Calculated properties

Ge2TeSe [R-3m] by DFT-HSE06 => computed least direct gap 0.48 eV
ZrVO4 [No. 13], (0 1 0) slab by DFT-r2SCAN => ionization potential 5.71 eV
Ti4N5 [No. 87], C at an interstitial site (C_i) by DFT-r2SCAN => binding energy of one added C atom -2.30 eV, volume that one added C atom takes up 3.9 Å³, change of the cell's net moment with one C atom added 0.00 μB
Ta4GaC3 [P63/mmc] by DFT-r2SCAN => formation energy -0.66 eV per atom
TiGe4O10 [No. 2] by py-sc-fermi, on r²SCAN's energies with HSE06's band edges => log10 of the free electrons per cm³ at 300 K 13.5, Fermi level at 300 K, below the conduction-band bottom 0.39 eV, log10 of the dissolved donor atoms per cm³ 18.8
SrHf(BO3)2 [R-3] by DFT-HSE06 => formation energy -3.08 eV per atom
Sc2TaCo5B2 [No. 127] by DFT-r2SCAN => formation energy -0.42 eV per atom
PrRh2Si2 [No. 139], (1 0 5) slab by DFT-r2SCAN => surface energy 1.61 J/m²
Ca7YF16 [No. 225] by PBE0 => volume 13.7 Å³ per atom
CoAl2 [No. 227], (2 1 1) slab, non-spin-polarized by DFT-r2SCAN => surface energy 2.04 J/m²
VB3 [No. 12], molybdenum dissolved at low concentration by DFT-r2SCAN => heat of solution of Mo -1.27 eV, heat of solution of Mo at saturation 0.07 eV, change of volume by one atom of Mo 3.1 Å³
Na2CdGe2Se6 [Cc], interstitial F by r²SCAN+rVV10 => volume that one added F atom takes up 17.5 Å³, change of the cell's net moment with one F atom added 1 μB
TlCe2O2 [No. 139] by r²SCAN+rVV10 => elongation of the equilibrium shape 1, flatness of the equilibrium shape 1.2, mean surface energy of the equilibrium shape 0.912 J/m², formation energy of a 5 nm particle -2.451 eV per atom
cubic double perovskite Sr2AlTaO6, (1 0 0) slab by DFT-r2SCAN (remark: from the mean of two faces 2.2 eV apart; about 0.6 eV more on a face of like energy) => semilocal electron affinity 1.02 eV, semilocal ionisation energy 5.25 eV
HfCd [P4/nmm] by DFT-r2SCAN => share of the equilibrium shape on {001} 24.3 %
ordered GaAl2O5 [No. 58], N atom occupying an O lattice site (NO) by r²SCAN, against HSE06's band edges => defect's donor level, below the conduction-band bottom 4.80 eV, defect's acceptor level, above the valence-band top 3.41 eV, defect's deepest level, from the nearer band edge 2.26 eV, peak of the defect's emission 2.04 eV, defect's classical barrier to capture 0.76 eV
LiRu2O6 [No. 136] by DFT-r2SCAN => largest atomic moment 0.76 μB, magnetisation 0.00 T, size of the spin polarisation at Fermi level 0.00 %, lead of parallel spins over the best other order -42 meV per magnetic atom
Sc7IrMo12O48 [No. 1] by DFT-HSE06 => computed least direct gap 3.22 eV
MnPt4Cu3 [R-3m] by DFT-r2SCAN => largest atomic moment 4.07 μB, magnetisation 0.00 T, size of the spin polarisation at Fermi level 0.00 %, lead of parallel spins over the best other order -44 meV per magnetic atom
CsCd3Sn2 [No. 12] by DFT-r2SCAN => volume 31.1 Å³ per atom
pyrochlore Y2Ti2O7 [Fd-3m] by HSEsol => computed least direct gap 4.57 eV, computed band gap with spin-orbit coupling 4.56 eV, density 5.13 g/cm³, energy above competing phases 5 meV/atom [experiment: density = 5.03 g/cm³ (pyrochlore, directly measured density)]
ZrGeTe [P4/nmm] by r²SCAN+rVV10 => bulk modulus 51 GPa
CaCu6O8 [No. 225], P at an interstitial site (P_i) by DFT-r2SCAN => volume that one added P atom takes up 59.3 Å³, change of the cell's net moment with one P atom added -3.73 μB
Ca5Si2N6 [No. 12] by r²SCAN+rVV10 => density 3.11 g/cm³, energy above competing phases -32 meV/atom, cohesive energy 5.21 eV/atom